Simulation summary

## Mg$_{2}$MnSbO$_{6}$ (P1)
r²SCAN+U results
density: 5.03 g/cc
decomposition energy (negative if stable): 30 meV per atom